First-principles data

Within LAK, MoSnS4 (Cmmm) is found to have a density of states within about 0.2 eV of the Fermi energy of 0.428 states/eV per atom.

Within LDA, Ge3C (P2/m) (under biaxial strain of +2.4% in the (001) plane) is found to have a density of states within about 0.2 eV of the Fermi energy of 0.151 states/eV per atom.

Within LDA, Li2BiNbSe6 (P4/m) (under 2 GPa) is found to have a density of states within about 0.2 eV of the Fermi energy of 0.356 states/eV per atom.

NbWMoSi6 (I4mm) was studied in PBEsol, where its density of states within about 0.2 eV of the Fermi energy equals 0.220 states/eV per atom.

L12 AgPt3 (Pm-3m) (-3% uniaxial strain along [001]) was studied in r²SCAN, where its density of states within about 0.2 eV of the Fermi energy equals 0.864 states/eV per atom, its Fermi-surface average of v_F equals 4.353 10⁵ m/s, its elastic strain energy equals 4.762 meV/atom and its σ (uniaxial, tension positive) equals -2.916 GPa.

IrAuCd4Al2 (R3m) was studied in LDA, where its density of states within about 0.2 eV of the Fermi energy equals 0.362 states/eV per atom.

HfZrSnS6 (P3m1) (under 8 GPa) was studied in PBEsol, where its density of states within about 0.2 eV of the Fermi energy equals 0.450 states/eV per atom.

BaAl4 (I4/mmm) was studied in MS2, where its density of states within about 0.2 eV of the Fermi energy equals 0.237 states/eV per atom.

Within optB88-vdW, ScGe2InTe5 (P3m1) is found to have a density of states within about 0.2 eV of the Fermi energy of 0.408 states/eV per atom.

PtIn2 (I4/mcm) was studied in PBE, where its density of states within about 0.2 eV of the Fermi energy equals 0.382 states/eV per atom, its Hill shear modulus equals 32.47 GPa, its Young's modulus E in the Hill approximation equals 87.01 GPa, its second-order elastic constant C11 equals 132.4 GPa, its second-order elastic constant C12 equals 74.68 GPa and its second-order elastic constant C13 equals 56.59 GPa.

HfTa4C5 (R-3m) (under biaxial strain of -1% in the (0001) plane) was studied in PBEsol, where its density of states within about 0.2 eV of the Fermi energy equals 0.276 states/eV per atom, its elastic strain energy equals 4.338 meV/atom and its average in-plane normal stress (+ tensile, − compressive) equals -6.238 GPa.

MnFe2NiB2 (Fmm2) (under +3.6% shear between [100] and [010]) was studied in PBEsol, where its density of states within about 0.2 eV of the Fermi energy equals 0.635 states/eV per atom, its spin polarisation of the electronic states near the Fermi level equals 8.94 %, its highest spin magnetic moment among all atomic sites equals 1.920 μ_B, its elastic strain energy equals 5.383 meV/atom and its shearing stress (τ) equals 5.504 GPa.